DFT results

Crystal & Case & Theory & Remark & Adsorption energy for molecular (undissociated) adsorption, negative if favorable [eV] \\
\hline
bare Cu(111) & H2 adsorbed on a full inhibitor layer of butyl(dimethylamino)dimethylsilane (bound by SiMe2(nBu)(NMe2) → SiC8H20N* + ½ H2; 1.3 per nm²), 1.48 nm² cell & optB88-vdW//r²SCAN+rVV10 & r2SCAN+rVV10 missed its lab check on layers' densities and losses & -0.12 \\